a free-standing (112) film of 8 cation layers cut from anatase (I41/amd) TiO2, bare / r²SCAN on r²SCAN+rVV10 geometries (remark: not checked against measurements) / γ_surf (mean of both faces) 0.99 J/m2 / vacuum-level difference ΔE_vac between the two sides (absolute value) 0.02 eV
HfO2 (polar orthorhombic, Pca2_1) co-doped with Gd on 6.25% and Sc on 6.25% of cation sites, with charge-compensating vacancies on 3.12% of the O sublattice, σ = 0, single SQS configuration, Hf28Gd2Sc2O62 / r²SCAN+rVV10 / Born effective charge Z* of Gd (average) 3.99 e / Born effective charge Z* of Hf (average) 5.14 e / Born effective charge Z* of Sc (average) 3.95 e / Born effective charge Z* of O (average) -2.58 e
wurtzite InN (P63mc), F on N's site, charge +2, no free-carrier scattering, 1e20 defects/cm³ / r²SCAN + T-matrix and Boltzmann transport (remark: this method missed its lab check on dopants that give free carriers; the defect's scattering is probably a little low) / average phonon-defect scattering rate at 0.5 THz 0.015 ns⁻¹ / average phonon-defect scattering rate at 1 THz 0.31 ns⁻¹ / average phonon-defect scattering rate at 1.5 THz 2.5 ns⁻¹ / average phonon-defect scattering rate at 2 THz 23 ns⁻¹ / average phonon-defect scattering rate at 3 THz 56 ns⁻¹ / average phonon-defect scattering rate at 4 THz 43 ns⁻¹
amorphous InGaZnO4, O atom (neighbours Ga at 1.83 Å (which has 4 O), Ga at 1.90 Å (3 O), Zn at 1.93 Å (4 O); 3.5 Å from the defect) at an O vacancy holding one H (charge -1; as H on metal; the missing O was bonded to 2 Ga and 1 Zn; nearest metals Zn at 1.6 Å, Ga at 1.8 Å, Ga at 1.9 Å, Zn at 3.2 Å and In at 3.3 Å) / r²SCAN ΔSCF (remark: not checked against measurements; a learned potential made the glass; it may ionize in a larger cell; metals trap two of the electrons, and in HSE06 such forms are almost never as stable as charge +1; without the cell's charged background, about 0.2 eV higher per unit of positive charge) / O 1s chemical shift in binding energy, referenced to the average of all O sites in the defect-free film -0.21 eV
gaseous InH2 / PBE0-D3(BJ) / dipole moment 0.42 D / HOMO energy, E_HOMO -5.42 eV / calculated HOMO–LUMO gap 2.86 eV / ZPVE 23.4 kJ mol⁻¹ / standard entropy S° at 298 K 234 J/(mol K) / harmonic frequency of the mode with the highest IR intensity 1686 1/cm
InGaZnO4 (R3m) with W on 11.1% of the Zn sites (1.4×10²¹ cm⁻³), crystal with Ga and Zn in separate layers, periodic array of neutral dopants, at the undoped r2SCAN lattice, site symmetry m, no spin-orbit coupling / r2SCAN (remark: the same calculation in HSE06 missed its lab check) / Burstein–Moss shift of the undoped host at the same electron concentration in the rigid-band approximation 1.882 eV / rigid-band conductivity effective mass of the pure host at the same free-electron density 0.639 m_0 / unscreened intraband plasma energy ħω_p of the dopant-free host with the Fermi level rigidly shifted to the same electron density 2.42 eV
single Ru adatom at a square-microfaceted A step of Ru(0001) whose edge has Ta in every third site / transition-state theory on PBEsol (remark: the same calculation in r2SCAN+rVV10 missed its lab check on barriers; the added element's arrangement is assumed) / Γ_hop per path on the terrace at 25 °C 2.3 s⁻¹ / Γ_hop per path on the terrace at 100 °C 640 s⁻¹ / Γ_hop per path on the terrace at 250 °C 390000 s⁻¹ / Γ_hop per path on the terrace at 400 °C 1.4e+07 s⁻¹
isolated neutral Lu–Hf diatomic system, lowest state found, E(AB) − E(A) − E(B) / scalar-relativistic Hartree-Fock (remark: not checked against measurements; lacks spin-orbit coupling, which matters here) / interatomic potential at 1.8 Å 9.237 eV / interatomic potential at 2 Å 4.305 eV / interatomic potential at 2.2 Å 1.843 eV / interatomic potential at 2.4 Å 0.383 eV
planar defect with a translation vector near [0.57 -0.57 0.57] derived from the (1 2 1) anti-phase boundary of shift 1/2[1 -1 1] in ScAl with the CsCl structure / PBEsol + Landauer transport (remark: the same calculation in r2SCAN missed its lab check on pure metals' clean boundaries; it slid to another displacement vector as it relaxed) / resistance–area product (RA) 3.85 fΩ m² / R̄ 59.4 % / area-normalized Landauer conductance 0.1543 ×10¹⁵ S/m²
TiN (Fm-3m, #225), close-packed ledge of type B (triangular microfacet) on the (111) surface, N-terminated,, unreconstructed single-layer step, vicinal (553) surface, terrace width 11.2 Å, most stable edge termination in PBEsol at mid-range chemical potentials, lowest-coordinated atom 3-fold N, deficit of 0.67 N atoms per period relative to bulk plus terraces / RPBE on rescaled PBEsol geometries (remark: the same calculation in r2SCAN+rVV10 missed its lab check; a single point with large forces left, so relaxing it would change the energy; the unreconstructed terrace may be unstable against steps) / step formation energy per period at chemical potentials midway between the elemental limits -541 meV / formation energy per unit length of step edge (chemical potentials centered between the pure-element bounds) -178.6 meV/Å / titanium-rich step-edge formation energy per repeat (μ_Ti at its pure-element value) -1563 meV / nitrogen-rich step-edge formation energy per repeat (μ_N at its pure-element value) 482 meV
oxygen vacancy in amorphous In–Ga–Zn–O (In:Ga:Zn = 2:1:3), model 5 (162 atoms/cell), Fermi level at EC, reservoir ½O2 / r2SCAN (remark: a learned potential made the glass; not checked against measurements) / formation energy of the energetically most favourable site, charge +2 1.55 eV / formation energy of the energetically most favourable site, charge 0 2.55 eV
isolated neutral Cd–Au diatomic system, lowest state found, a positive value means Au is the positive end of the dipole / scalar-relativistic r²SCAN / dipole moment at R = 0.9 Å 0.89 D / dipole moment at R = 1 Å 0.79 D / dipole moment at R = 1.1 Å 0.21 D / dipole moment at R = 1.2 Å 1.13 D / dipole moment at R = 1.3 Å 0.75 D / dipole moment at R = 1.4 Å -0.14 D
H2O2 + GeH(GeH3)2(SiH3) → H2O + GeH(GeH3)2(OSiH3) (in water), 1 mol dm⁻³ in pure water, undissociated forms, no explicit solvent / PBE0-D3(BJ)/SMD//B3LYP-D4 (remark: checked against only a few measurements) / ΔG at 25 °C -393.4 kJ mol⁻¹
stack of α-In2Se3-type In2S3 (fourfold side up), α-In2Se3-type In2S3 (fourfold side down) and α-In2Se3-type In2S3 (fourfold side up) (bottom to top) in AcBbA BcCaB CbAaC stacking, sites labeled bottom to top, uppercase for anions and lowercase for cations / rev-vdW-DF2 (remark: not checked against measurements) / in-plane lattice parameter a constrained to the monolayer value 3.891 Å / per-interface interlayer cohesive energy 16.19 meV Å⁻² / dipole potential step (upper vacuum relative to lower vacuum) 1458.4 mV / out-of-plane 2D polarisation (positive upwards) 12.913 pC/m
monoclinic HfO2, point defect W_i, charge +3, spin 1/2, about C1 symmetry, nucleus: O with 1 W at 2.05 Å and 4 Hf at 2.13 to 2.51 Å, 2.05 Å from the atom with the most spin / PBEsol on HSE06 geometries / isotropic hyperfine parameter a for ¹⁷O -4.51 MHz / ¹⁷O axial hyperfine parameter b with A∥ = a + 2b -5.36 MHz / ¹⁷O quadrupolar coupling constant CQ -2.92 MHz / net unpaired spin inside the atomic Voronoi polyhedron 0.042 electrons
the gas-phase reaction CH3C(CH2)OH → CH2CCH2 + H2O / CCSD(T)//PBE0-D3(BJ) (remark: the same calculation in ωB97M-V missed its lab check on main-group barriers) / single-step activation enthalpy at 298 K 335.7 kJ mol⁻¹